Simulation summary

formula	space group	functional	maximum squared thickness-shear coupling factor [%]	largest effective transverse piezoelectric coefficient of a clamped film [C/m2]	largest piezoelectric energy harvesting (PEH) figure of merit [GPa]
tetragonal gadolinium pyrogermanate (Gd2Ge2O7)	P41212	r2SCAN and HSE06	0.0	0.07	0.05
trigonal potassium nickel(IV) periodate (KNiIO6)	P312	DFT-r2SCAN	1.3	0.35	1.4
NaBrO3	P213	DFT-r2SCAN	0.1	0.04	0.03
triclinic TiAg2BaSe3S	P1	r2SCAN+rVV10 and r2SCAN	4.6	0.49	1.7